Simulation summary

r²SCAN predicts that hexagonal PtAu₁₅ [P6̄m2] has a CIELAB lightness of 81, a CIE a* of 3, a color parameter b* of 6 and a chroma in the CIE L*a*b* colour space of 7.

r2SCAN with spin–orbit coupling predicts that triclinic PbTh(PO₄)₂ [P1̄] has a spin-splitting energy ΔE (VB) of 0.00 meV, a linear spin-splitting coefficient for holes of 0.00 eV Å, a CB spin splitting of 0.00 meV and a CB spin-splitting coefficient α of 0.00 eV Å.

r²SCAN gives hexagonal Ti₅Sn₃As [P6₃/mcm] a NN Ti–As separation of 2.56 Å, a NN Ti–Ti separation of 2.79 Å and a NN Ti–Sn separation of 2.81 Å.

r2SCAN with spin–orbit coupling predicts that Bi2O3 [P-421c] has a spin-splitting energy ΔE (VB) of 8 meV, a linear spin-splitting coefficient for holes of 0.13 eV Å, a CB spin splitting of 11 meV and a CB spin-splitting coefficient α of 0.34 eV Å.

r2SCAN shifted to the HSE06 gap gives triclinic Zr₂ON₂ [P1] an energy at which direct absorption first reaches 1 per micrometre of 3.45 eV, a calculated blueshift of the absorption onset from the bandgap of 0.63 eV, an energy at which direct absorption first reaches 10 per micrometre of 3.93 eV, a direct-transition absorption coefficient α(589 nm) of 0.00 per μm and an ideal solar cell efficiency for a 0.5 μm thick absorber with direct absorption only of 2.3 %.

r2SCAN+rVV10 gives C13H9BCl3N [P-1] a ΔH_f of -0.2 eV/atom.

r2SCAN+rVV10 gives monoclinic EuBrCl₂ [Pm] a magnetic moment of 1.5 Bohr magnetons per atom.

r²SCAN gives monoclinic Na₃Sm₂TmS₆ [C2/m] a m*_DOS (electrons) of 1.4 mₑ, a N_c at 300 K of 4.1e+19 per cm³, an energy separation between the two lowest conduction bands of 0.39 eV, an effective mass of a hole (m*_h) of 1.2 mₑ, a hole density-of-states effective mass of 2.5 mₑ and a VB effective density of states at 300 K of 9.6e+19 per cm³.

r²SCAN predicts that cubic TiCu₄In [F4̄3m] has a bulk modulus B of 136 GPa.

HSE gives orthorhombic In₂MoSbO₈ [Cmmm] a highest Mo on-site moment magnitude within atom-centered spheres of 0.52 μB.

r²SCAN gives hexagonal YCo₃Ge₂ [P6/mmm] a principal EFG component V_zz at the Ge site of -9.86 ×10²¹ V/m², an electric field gradient asymmetry η at the germanium nucleus of 0.00, an absolute value of the nuclear quadrupole coupling constant of germanium of 46.7 MHz and a highest ν_NQR(Ge) of 7.79 MHz.

r²SCAN gives tetragonal LaIrPO [P4/nmm] a ΔH_f of -2.2 eV/atom.

r²SCAN gives hexagonal HfMnB₄ [P6/mmm] a stiffness matrix element C11 of 594 GPa, a stiffness matrix element C12 of 76.4 GPa, a stiffness matrix element C13 of 104 GPa, a stiffness matrix element C33 of 348 GPa and a stiffness matrix element C44 of 184 GPa.

r²SCAN gives cubic NaNiH₃ [Pm3̄m] a 3d orbital population per Ni atom (occupied states) of 8.8, a mean energy of the filled nickel 3d states measured from the valence band edge of -2.12 eV, a 1s orbital population per H atom (occupied states) of 1.4 and a mean energy of the filled hydrogen 1s states measured from the valence band edge of -4.76 eV.

r²SCAN gives tetragonal Ca₂IrPt₃Sn₄ [P4̄m2] a reflectance at a wavelength of 450 nm of 40 %, a reflectance at a wavelength of 550 nm of 61 %, a reflectance at a wavelength of 633 nm of 63 % and a reflectance at a wavelength of 650 nm of 63 %.

r²SCAN predicts that triclinic Ag₃Zr₂F₁₄ [P1̄] has a m*_DOS (electrons) of 6.9 mₑ, a N_c at 300 K of 4.6e+20 per cm³, an energy offset of the next same-spin conduction band of 0.05 eV, an effective mass of a hole (m*_h) of 3.3 mₑ, a hole density-of-states effective mass of 6.1 mₑ and a VB effective density of states at 300 K of 3.8e+20 per cm³.

r²SCAN predicts that CaYAu6 [C2/m] has a Fermi-level DOS projected onto Ca 3d orbitals (per eV per Ca atom) of 0.31, a Fermi-level DOS projected onto Y 4d orbitals (per eV per Y atom) of 0.64 and a Fermi-level DOS projected onto Au 5d orbitals (per eV per Au atom) of 0.061.

r2SCAN+rVV10 gives monoclinic Na₃LaU₂Te₆ [C2/m] a V/N of 33 Å3/atom.

r²SCAN predicts that orthorhombic Li₂B₂S₅ [Cmcm] has a m*_DOS (electrons) of 5.1 mₑ, a N_c at 300 K of 2.9e+20 per cm³, an energy separation between the two lowest conduction bands of 0.00 eV, an effective mass of a hole (m*_h) of 2.1 mₑ, a hole density-of-states effective mass of 3.9 mₑ and a VB effective density of states at 300 K of 1.9e+20 per cm³.

r²SCAN gives orthorhombic CaIr₂Ga₅ [Immm] a NN Ir–Ga separation of 2.40 Å and a NN Ca–Ga separation of 3.27 Å.

r²SCAN predicts that monoclinic Y₄ScS₇ [Cm] has a stiffness matrix element C44 of 31.5 GPa, a stiffness matrix element C55 of 38.3 GPa, a stiffness matrix element C66 of 59.8 GPa, a stiffness matrix element C15 of -6.1 GPa, a stiffness matrix element C25 of -1.8 GPa and a stiffness matrix element C35 of 1.6 GPa.

r²SCAN gives tetragonal W₄MoCr [P4/mmm] a density of states at the Fermi level of 0.50 per eV per atom.

r2SCAN+U gives monoclinic Ag₅Fe₂F₁₂ [C2/m] a m_h* along b of 3.9 mₑ and a m_h* along a of 5.4 mₑ.

r²SCAN predicts that trigonal TlHgGaF₆ [P312] has a ΔH_f of -2.3 eV/atom.

r²SCAN predicts that ScHfZr2O [P4/mmm] has a V/N of 18 Å3/atom.

r²SCAN predicts that α-NaFeO2-type SrHfN2 [R-3m] has a bulk modulus B of 168 GPa.

r²SCAN predicts that Y2Ni3CuGa4 [P-4m2] has a V/N of 16 Å3/atom.

r²SCAN predicts that orthorhombic Y₂Pd₄Ga₅ [Fmmm] has a real part of the dielectric constant at a wavelength of 633 nm of -4.4 and an ε_2 at 633 nm of 18.

r2SCAN+rVV10 gives rhombohedral Ba₃AcInS₆ [R3̄c] a NN In–S separation of 2.66 Å, a NN Ac–S separation of 2.96 Å and a NN Ba–S separation of 3.21 Å.

r²SCAN gives Mo2Ir5Pd [Amm2] a calculated E_gap of 0.0 eV.

r²SCAN predicts that orthorhombic Sr₂Co₂GaC [Immm] has a density of states at the Fermi level of 0.39 per eV per atom.

GW (G0W0@HSE06) gives Ga4Sb3As [P-43m] a calculated E_g (direct) of 0.85 eV, a quasiparticle weight at the valence band maximum of 0.78 and a quasiparticle weight at the conduction band minimum of 0.79. Experimentally, GaAs0.25Sb0.75 (alloy, F-43m) has a band gap of 0.68 eV (polycrystal, 300 K, optical).